Computed values

* formation of [Hf(C4H3O5)(OH)(H2O)3] from [Hf(OH)4(H2O)2] and C4H6O5 in aqueous solution with release of 2 H2O, ligand, in any protonation state: L-malate: ωB97M-V/SMD//B3LYP-D4 with no outer waters (remark: not checked against measurements, and ωB97M-V/SMD's mean absolute error on binding constants is 9.3 log units) log K at 25 °C 9.5, ΔG°_rxn(25 °C) -54.3 kJ mol⁻¹
* the aqueous equilibrium [MoO4]²⁻ + C6H6O ⇌ [MoO3(C6H5O)(OH)]²⁻, ligand, in any protonation state: phenolate: PBE0-D3(BJ)/SMD//B3LYP-D4 with no outer waters (remark: not checked against measurements, and ωB97M-V/SMD's mean absolute error on binding constants is 9.3 log units) log K at 25 °C -8.3
* displacement of 2 H2O from [Hf(OH)2(H2O)6]²⁺(aq) by C6H5NO2(aq) to form [Hf(C6H4NO2)(OH)(H2O)5]²⁺(aq), ligand, in any protonation state: picolinate: LC-ωPBE-D3(BJ)/SMD//B3LYP-D4 with no outer waters (remark: not checked against measurements, and ωB97M-V/SMD's mean absolute error on binding constants is 9.3 log units) log K at 25 °C 8.1
* conversion of [TiO(C3H2O4)(OH)2]²⁻ and C3H4O4 to [Ti(C3H2O4)2(OH)2]²⁻ and H2O in the aqueous phase, ligand, in any protonation state: malonate: ωB97M-V/SMD//B3LYP-D4 with 12 explicit outer waters (remark: not checked against measurements, and ωB97M-V/SMD's mean absolute error on binding constants is 2.5 log units) log K at 25 °C 10.6, ΔG°_rxn(25 °C) -60.6 kJ mol⁻¹
* conversion of [TiO(OH)4]²⁻ and C9H7NO to [TiO(C9H6NO)(OH)3]²⁻ and H2O in the aqueous phase, ligand, in any protonation state: 8-hydroxyquinolinate: r2SCAN-D4/SMD//B3LYP-D4 with no outer waters (remark: not checked against measurements, and ωB97M-V/SMD's mean absolute error on binding constants is 9.3 log units) log K at 25 °C 5.5
* ligand-exchange equilibrium [WO2(C2H4NO2)(OH)2]⁻ + C2H5NO2 ⇌ [WO3(C2H4NO2)(C2H5NO2)]⁻ + H2O in water, ligand, in any protonation state: glycinate: ωB97M-V/C-PCM//B3LYP-D4 with no outer waters (remark: not checked against measurements, and ωB97M-V/SMD's mean absolute error on binding constants is 9.3 log units) log K at 25 °C -0.9
* formation of [Sb(C10H13N2O8)] from [Sb(OH)3] and C10H16N2O8 in aqueous solution with release of 3 H2O, ligand, in any protonation state: ethylenediaminetetraacetate: ωB97M-V/C-PCM//B3LYP-D4 with no outer waters (remark: not checked against measurements, and ωB97M-V/SMD's mean absolute error on binding constants is 9.3 log units) log K at 25 °C 17.6
* solution equilibrium [Hf(OH)6]^2- + C7H6O3 <=> [Hf(C7H4O3)(OH)4]^2- + 2 H2O with water as the solvent, ligand, in any protonation state: salicylate: ωB97M-V/SMD//B3LYP-D4 with no outer waters (remark: not checked against measurements, and ωB97M-V/SMD's mean absolute error on binding constants is 9.3 log units) log K at 25 °C 15.3, ΔG°_rxn(25 °C) -87.5 kJ mol⁻¹
* ligand-exchange equilibrium [TeO(H3SiO4)(OH)4]⁻ + H4SiO4 ⇌ [TeO(H3SiO4)2(OH)3]⁻ + H2O in water, ligand, in any protonation state: silicate: ωB97M-V/SMD//B3LYP-D4 with no outer waters (remark: not checked against measurements, and ωB97M-V/SMD's mean absolute error on binding constants is 9.3 log units) log K at 25 °C 0.6, ΔG°_rxn(25 °C) -3.7 kJ mol⁻¹
* the aqueous equilibrium [Ge(OH)6]²⁻ + C6H6O ⇌ [Ge(C6H5O)(OH)5]²⁻ + H2O, ligand, in any protonation state: phenolate: r2SCAN-D4/SMD//B3LYP-D4 with no outer waters (remark: not checked against measurements, and ωB97M-V/SMD's mean absolute error on binding constants is 9.3 log units) log K at 25 °C 0.7
* displacement of 2 H2O from [Zr(C2H3O2)(OH)(H2O)5]²⁺(aq) by C2H4O2(aq) to form [Zr(C2H3O2)2(H2O)4]²⁺(aq), ligand, in any protonation state: acetate: ωB97M-V/SMD//B3LYP-D4 with 12 explicit outer waters plus a DLPNO-CCSD(T) correction found without them (remark: not checked against measurements, and ωB97M-V/SMD's mean absolute error on binding constants is 2.5 log units) log K at 25 °C 2.4